Simulation summary

PBEsol predicts that monoclinic Pb4Al2AgZr8N4 (space group Pm) has a cell volume per atom of 18.8 Å³/atom.
r2SCAN gives tetragonal Y4ON3 (space group P4/mmm) a calculated energy gap of 0.00 eV.
r2SCAN+rVV10 gives trigonal Zn3HgSi21P3 (space group P-3m1) an elongation of the Wulff polyhedron of 1, a fraction of the Wulff shape covered by the predominant {hkl} family of 72 % and a weighted surface energy γ̄ (Wulff shape) of 0.64 J/m^2.
r2SCAN predicts that a neutral oxygen vacancy (V_{O}) in triclinic Mo4K5SbO16 (space group P-1) has a vacancy-induced change in total magnetic moment of 0.00 Bohr magnetons.